Within r2SCAN, Rh2Ni3 [Immm] (-1.5% biaxial strain in the (100) plane, other dimensions held) is found to have a computed bandgap energy of 0.00 eV.
In4GaBAs6 [C222] was studied in PBEsol0+SOC, where its computed bandgap energy equals 0.81 eV.
Within GLLB-SC, Ag2In2SeS3 [C2] (+0.5% biaxial strain in the (001) plane) is found to have a computed bandgap energy of 1.29 eV.
NaPt2Se3 [R-3m] was studied in HSE06, where its computed bandgap energy equals 1.34 eV.
Cs3WO3F3 [R3] was studied in HSE06, where its computed bandgap energy equals 6.16 eV.
TiSi2C3 [P3m1] (at 10 GPa) was studied in HSE06, where its computed bandgap energy equals 2.00 eV.
InGa4AlNSb5 [Cm] was studied in r2SCAN, where its computed bandgap energy equals 0.00 eV.
SnHfSiGeO7 [P1] was studied in HSE06, where its computed bandgap energy equals 4.14 eV.